- VPd2Au (space group P4/mmm), +1.5% uniaxial strain along [100]: rev-vdW-DF2 density of electronic states g(E) within roughly 0.2 eV on either side of the Fermi level 0.887 states/eV per atom, mean Fermi velocity ⟨v_F⟩ 4.068 10⁵ m/s, energy relative to the unstrained structure 2.474 meV per atom, σ_uniaxial (tensile > 0) 3.133 GPa